| formula | symmetry | system | functional | remark | result |
|---|---|---|---|---|---|
| Nb2HfN3 | I4/mmm | at the lattice parameters of HfZr2N3 | LAK | doubtful | average DOS within approximately ±0.2 eV of the Fermi level 0.366 states/eV per atom |
| MgAuSn | P63mc | - | DFT (PBE) | - | average DOS within approximately ±0.2 eV of the Fermi level 0.351 states/eV per atom |
| CsCl-type AuSc | - | - | DFT (PBEsol) | - | average DOS within approximately ±0.4 eV of the Fermi level 0.850 states/eV per atom; VRH shear modulus G 39.77 GPa; VRH Young's modulus 107.2 GPa; elastic stiffness constant C11 148.7 GPa; elastic stiffness constant C12 101.5 GPa; elastic stiffness constant C44 56.43 GPa |
| TiCuAl | I4mm | - | DFT (PBE) | - | atomic volume 14.7 Å³/atom |